BaAu2SiSe4 [I222], (001) surface, 8.2 Å film by r2SCAN => surface energy 0.3 J/m2